Simulation summary

Compound  Space group  Theory  Remark  Enthalpy of formation [eV per atom]
SnGa₂GeSb₂Te₈  Pm  LDA  doubtful: it includes the strain energy of another functional's geometry  -0.1